Computed values

| crystal | space group | system | functional | defect formation energy [eV] |
|---|---|---|---|---|
| Al4TaNb3O16 | Immm | neutral Al vacancy (site 2 of 2), 24-atom cell, from the pure elements | PET-OMat-S (machine-learned potential) | 11.54 |